DFT results

DFT-PBE predicts that SnGeSiN$_4$ (P2$_1$/m) has a hole mass (harmonic mean over directions) of 1.527 m_e.
DFT-PBEsol gives the (111) surface of vacancy-ordered double perovskite Cs2SnBr6 (Fm-3m) (18.7 Å film) a calculated band gap of 1.4 eV.
DFT-PBE predicts that AlBi2O6Ti (I4mm, #107) (remark: doubtful: it includes the strain energy of another functional's geometry) has an energy of mixing from BiAlO3 and BiTiO3 in the P4mm structure of 7.984 meV/atom.
DFT-PBEsol gives NiCuZn$_2$(110) surface (Pmmm) (10.4 Å thick) a surface energy of 1.5 J/m2.
DFT-PBEsol predicts that the (0001) surface of RbSn3 (P63/mmc) (5.4 Å film) has a mean distance to the nearest neighbour of 3.237 Å, a distance between the film's outermost nuclei of 3.323 Å and a shortest distance between two atoms of 3.033 Å.
PW91 predicts that hexagonal molybdenum phosphide(11$\bar{2}$0) surface (4.9 Å thick) (remark: doubtful) has a density of states within about 0.2 eV of the Fermi level of 0.399 states/eV per atom.
DFT-PBEsol gives a neutral germanium monovacancy (site 9 of 15) in ordered Si$_{0.0625}$Ge$_{0.9375}$ (P3m1) (48-atom supercell) a mean outward shift of the defect site's first shell of neighbours of -0.472 Å and a largest shift of a host atom of 0.591 Å.
PET-OMat-S (machine-learned potential) predicts that PdNiSi2 (P21) has a volume of 13 Å³/atom.
DFT-PBEsol predicts that a neutral oxygen monovacancy in rutile-type chromium dioxide (24-atom supercell) has a mean outward shift of the defect site's first shell of neighbours of 0.182 Å and a largest shift of a host atom of 0.275 Å.
DFT-PBEsol predicts that Ca$_2$SbCl(11$\bar{2}$0) surface (P3m1) (9.2 Å thick) has an ionization energy of 4.1 eV.
DFT-PBE gives L12 Cu$_3$Pt(111) surface (8.6 Å thick) a density of states within about 0.2 eV of the Fermi level of 0.368 states/eV per atom.
DFT-PBE gives CoCuAl$_3$ (P3m1) a density of states within about 0.4 eV of the Fermi level of 0.315 states/eV per atom.
DFT-PBE predicts that indium incorporated on the hafnium sublattice (site 1 of 2) in Hf$_2$TiVO$_8$ (Pm) (sublattice concentration 1/4) (remark: doubtful) has a substitution energy of 5.3 eV.
r2SCAN+rVV10 gives GeSb2Se4 (R3m) (remark: doubtful) a mean electron effective mass of 0.17 m_e.
r2SCAN+rVV10 predicts that NbRu$_2$Al(110) surface (Fm$\bar{3}$m) (8.7 Å thick) has a work function of 4.6 eV.
PET-OMat-S (machine-learned potential) predicts that HfSeTe (P3m1) (remark: doubtful: it includes the strain energy of another functional's geometry) has a formation energy of -1.1 eV/atom.